First-principles data

We ran DFT-PBEsol on Fe2RuPb (Fm-3m) (on the lattice of Fe2RuGa) and found that its electronic density of states near the Fermi level (within about 0.2 eV) is 1.157 states/eV per atom, its mean magnitude of the group velocity on the Fermi surface is 2.270 10⁵ m/s, its spin polarization around the Fermi energy is -36.19 % and its largest local magnetic moment (spin contribution) is 1.679 μ_B.
We ran LAK on ZrTi2N3 (I4/mmm) and found that its electronic density of states near the Fermi level (within about 0.2 eV) is 0.383 states/eV per atom.
We ran DFT-PBEsol on a 2D sheet of CrAsSe4 and found that its electronic density of states near the Fermi level (within about 0.2 eV) is 0.478 states/eV per atom, its spin polarization around the Fermi energy is 27.89 % and its largest local magnetic moment (spin contribution) is 2.353 μ_B.
When TiPtSe4 (P2/m) is calculated with DFT (LDA), the electronic density of states near the Fermi level (within about 0.2 eV) is 0.288 states/eV per atom.
When Ni3GeSi (Cmcm) is calculated with DFT-PBE, the electronic density of states near the Fermi level (within about 0.2 eV) is 0.405 states/eV per atom.
We ran r2SCAN+rVV10 on Sn3In (Pm-3m) (remark: doubtful) and found that its electronic density of states near the Fermi level (within about 0.2 eV) is 0.661 states/eV per atom and its mean magnitude of the group velocity on the Fermi surface is 7.669 10⁵ m/s.
We ran DFT (LDA) on HfZrSnTe6 (P3m1) and found that its electronic density of states near the Fermi level (within about 0.2 eV) is 0.371 states/eV per atom.
When Sn (P63/mmc) is calculated with DFT (LDA) (remark: doubtful), the electronic density of states near the Fermi level (within about 0.2 eV) is 0.067 states/eV per atom.